Simulation summary

With mTASK, we obtain for Mn$_2$As (No. 129) (+3% uniaxial strain along [100], other dimensions held) a net magnetic moment μ of 2.9 μB/atom. Calculations on K$_5$PS (No. 123) with DD-r²SCANH yield a computed band gap of 1.9 eV. Calculations on Ca$_2$CdIBr$_5$ (No. 8) (+2.4% uniaxial strain along [010], other dimensions held) with rVV10 yield a lowest optical-branch frequency at the BZ center (negative for an imaginary mode) of 30.31 cm⁻¹. With r²SCAN, we obtain for two-layer pseudowollastonite (CaSiO$_3$) (No. 15) (-1.2% uniaxial strain along [001]) a low-frequency dielectric constant of 9. As measured, unstrained CaSiO3 (α, C2/c) has a static permittivity of 6.82 (ceramic, microwave frequency). With mBEEF, we obtain for LaYAuGe (No. 38) a volume per atom of 26 Å^3/atom. With B1WC, we obtain for PdTl$_2$Br$_6$ (No. 225) a computed direct gap E$_g$,dir of 1.351 eV. Calculations on ZrTi2Ni3Si3 (P3m1) with GGA-PBEsol (remark: doubtful) yield a hole effective mass m$_h$* harmonically averaged over directions of 1.165 m₀. With HSE, we obtain for KMgTeI (No. 156) a computed band gap of 3.4 eV. Calculations on ordered AlP$_{0.25}$As$_{0.25}$Sb$_{0.5}$ (No. 8) with HSE yield a volume per atom of 25 Å^3/atom. Calculations on FeIn$_2$ (No. 69) with r²SCAN (remark: not the ground state) yield a K$_0$ of 61 GPa. Calculations on Au3Zn (P-6m2) with GGA-PBEsol yield a ΔH$_f$ of -0.1 eV per atom. Calculations on TiNbSe4 (P-3m1) with HSE06+D3(BJ) yield a N(E) within ~0.2 eV of E$_F$ of 0.378 states/eV per atom, a Hill shear modulus of 40.98 GPa, a Hill-averaged Young's modulus of 97.81 GPa, an elastic stiffness constant C$_{11}$ of 148.3 GPa, an elastic stiffness constant C$_{12}$ of 33.47 GPa and an elastic stiffness constant C$_{13}$ of 16.97 GPa. Calculations on YAuAgIn (No. 216) with HSE (remark: without LO-TO splitting) yield a highest-frequency Γ mode without LO–TO splitting of 158 cm⁻¹. Calculations on ordered CaCu$_2$Te$_{1.5}$Se$_{0.5}$ (No. 8) (at 1.5 GPa) with GGA-PBEsol yield a lowest optical-branch frequency at the BZ center (negative for an imaginary mode) of 38.78 cm⁻¹. Calculations on Bi$_4$Sb$_2$Se$_3$ (No. 164) with rVV10 yield a lowest optical-branch frequency at the BZ center (negative for an imaginary mode) of -39.99 cm⁻¹. With GGA-PBEsol, we obtain for PbB$_2$ZrS$_3$O$_3$ (No. 1) (remark: without LO-TO splitting) a highest-frequency Γ mode without LO–TO splitting of 1248 cm⁻¹. Calculations on Ti$_6$As (No. 162) with HSE yield an elastic stiffness constant C$_{33}$ of 161.2 GPa, an elastic stiffness constant C$_{44}$ of 68.84 GPa, a polycrystalline Poisson's ratio ν (Hill average) of 0.259, a longitudinal sound velocity v$_l$ (polycrystalline) of 6.413 km/s, a transverse elastic wave velocity in the polycrystal of 3.660 km/s and a θ$_D$^el of 459.3 K. Calculations on PbLa2SnO6 (R3) with HSE yield a computed direct gap E$_g$,dir of 3.969 eV. Calculations on Ba2Ag2S2Se (C2/m) with N12 (remark: doubtful) yield a low-frequency dielectric constant of 13. Calculations on CaFeO2 (C2/m) with r²SCAN yield a computed band gap of 0.0 eV. With GGA-PBEsol, we obtain for Ba$_2$SbBr (No. 123) a computed band gap of 0.0 eV. Calculations on γ′-Co$_3$Al with MEAM (force field) yield a highest Γ-point phonon frequency of the simulation cell of 319.8 cm⁻¹. With r²SCAN, we obtain for BaCu$_2$GeS$_4$ (No. 152) (at 1 GPa) a ΔV/V$_0$ of -1.481 %. Calculations on Ba$_4$SbCl$_5$ (No. 71) with PET-OMat-S (machine-learned potential) yield a volume per atom of 39 Å^3/atom. With LDA, we obtain for K$_2$In$_2$PbSn (No. 99) (remark: doubtful) a N(E) within ~0.4 eV of E$_F$ of 0.279 states/eV per atom. Calculations on ordered GaAs$_{0.5}$P$_{0.5}$ (No. 65) with HSE yield a computed band gap of 1.4 eV. Measurements on GaAs0.5P0.5 (alloy, F-43m) find a band gap of 2.05 eV. Calculations on LaAuSe$_2$ (No. 12) (-1% biaxial strain in the (001) plane) with GGA-PBEsol yield a volume per atom of 28 Å^3/atom. Calculations on Y$_2$O$_2$Se (No. 164) (+2.4% biaxial strain in the (0001) plane) with r²SCAN yield a unit-cell parameter a of 3.924 angstrom, a unit-cell parameter c of 6.691 angstrom, a mass per unit volume of 5.373 g/cm³, an average distance from each atom to its closest neighbor of 2.387 angstrom, a minimum first-shell coordination distance d$_{min}$ of O of 2.237 angstrom and a maximum first-shell bond length around oxygen of 2.331 angstrom. Calculations on BeCd$_4$STe$_4$ (No. 44) with r²SCAN yield a ΔH$_f$ of -0.5 eV per atom. With GGA-PBEsol, we obtain for WMn$_2$Pt (No. 123) a N(E) within ~0.2 eV of E$_F$ of 0.779 states/eV per atom, a mean Fermi velocity ⟨v$_F$⟩ of 3.804 10⁵ m/s, a spin polarisation near the Fermi level of -33.31 %, a Hill shear modulus of 156.3 GPa, a Hill-averaged Young's modulus of 396.9 GPa and an elastic stiffness constant C$_{11}$ of 416.4 GPa. With AM05, we obtain for CaSc$_2$AlO (No. 123) a ΔH$_f$ of -1.4 eV per atom. Calculations on Al$_2$GaSb$_3$ (No. 146) with r²SCAN (remark: doubtful) yield a low-frequency dielectric constant of 13.